interstitial O in amorphous Ga-Zn oxide (Ga:Zn = 2:1) (at a site where it rests at charge 0 as a peroxide ion, with O bonded to Ga at 1.89 Å, Zn at 2.22 Å, and O bonded to Ga at 1.86 Å, Zn at 2.05 Å) was studied in r²SCAN (remark: a learned potential made the glass; not checked against measurements, and a related check on crystals missed; the RPA puts such levels lower in energy; one site in one model), where its E_CBM - E(-2/0) equals 1.45 eV. F on O's site in amorphous InGaZnO4 (cooled at 3 K/ps) (at an O site originally bonded to Zn at 2.02 Å, In at 2.07 Å, Zn at 2.10 Å, In at 2.12 Å) was studied in HSE06 (relaxed in HSE06) (remark: a learned potential made the glass; not checked against measurements; one site in one model; the ion has left its site, so it's more like an interstitial near a neutral vacancy), where its E_CBM - E(-1/+1) equals -0.68 eV. oxygen interstitial (O_i) in a-In-Ga-Zn-O with In:Ga:Zn = 1:3:2 (site with a peroxide configuration at q = 0, O–Ga = 1.87 Å and O–Zn = 2.05 Å on one O, O–Zn = 2.07 Å and O–In = 2.14 Å on the other) was studied in HSE06 (relaxed in HSE06) (remark: a learned potential made the glass; not checked against measurements, and a related check on crystals missed; one site in one model; a lower form of another sort isn't counted), where its E_CBM - E(-1/0) equals 0.65 eV, its E_CBM - E(-2/-1) equals 1.78 eV, its acceptor ionization energy (-1/0) equals 2.34 eV and its E(-2/-1) - E_VBM equals 1.21 eV. O interstitial in amorphous In-Ga-O (In:Ga = 1:2) (where at net charge 0 the defect is a peroxide dumbbell, its two O ends bound to Ga at 1.91/1.94 Å and 1.99/2.03 Å respectively) was studied in HSE06 (remark: a learned potential made the glass; not checked against measurements, and a related check on crystals missed; the RPA puts such levels lower in energy; one site in one model), where its E_CBM - E(-2/0) equals 1.00 eV.